Calculated properties

Crystal & Symmetry & Case & Theory & Remark & ρλ along the c-axis [10⁻¹⁶ Ω m²] \\
\hline
intermetallic La$_{3}$Zn$_{2}$Sn & #123 & constrained to the La$_{3}$Zn$_{2}$Al lattice & DFT (r2SCAN) & - & 20.05 \\
intermetallic Hf$_{2}$NiGa & #123 & - & DFT (r2SCAN) & doubtful: two programs disagree under PBEsol & 11.58 \\
LaSc2S3 & P-3m1 & - & DFT (r2SCAN) & - & 11.06 \\
Cu$_{2}$As (copper arsenide) & #129 & - & DFT (PBEsol) & - & 12.31 \\